First-principles data

DFT-r2SCAN run on orthorhombic WRh (Pmma) finished: ΔEf = -0.14 eV/atom
DFT-r2SCAN run on Mg5AgGa2 (Pbam) finished: ΔEf = -0.13 eV/atom
r²SCAN+rVV10 run on Sc2SnS (R-3m) finished: ΔEf = -1.39 eV/atom
DFT-r2SCAN run on Y3Pd (Pnma) finished: ΔEf = -0.48 eV/atom
optB86b-vdW run on TiW2O8 (P-3m1) finished: ΔEf = -2.45 eV/atom
DFT-r2SCAN run on scheelite lanthanum niobate finished: ΔEf = -3.44 eV/atom
DFT-r2SCAN run on tetragonal TaPd6Zn (P4/mmm) finished: ΔEf = -0.48 eV/atom
r²SCANh run on La8Ag7CuO16 (P-1) finished: ΔEf = -2.40 eV/atom
DFT-r2SCAN run on Co12Pt17 (I-43m) finished: ΔEf = -0.08 eV/atom
DFT-r2SCAN run on trigonal Nb5W4 (P-3m1) finished: ΔEf = -0.05 eV/atom
DFT-r2SCAN run on orthorhombic TiCoP (Pnma) finished: ΔEf = -1.13 eV/atom
DFT-r2SCAN run on cubic MoSBr (F-43m) finished: ΔEf = -0.92 eV/atom